DFT results

With DFT-PBEsol, we obtain for LiMg14SbO16 in #123 (+0.75% biaxial strain in the (110) plane) a strain-induced change in total energy of 1.011 meV per atom and an average in-plane stress (σ_xx + σ_yy)/2 (tensile > 0) of 2.501 GPa.
With PET-OMat-S (machine-learned potential), we obtain for In3P2As in C222 a volume of 27.5 Å^3/atom.